Computed values

Co diffusion along the Σ5 (310)[001] symmetric tilt grain boundary in fcc Ir
functional: r²SCAN
remark: this method missed its lab check
energy difference between substitutional Co and the most stable state of Co there: 0.00 eV
energy penalty for Co as an interstitial or interstitialcy relative to its most stable state there: 0.64 eV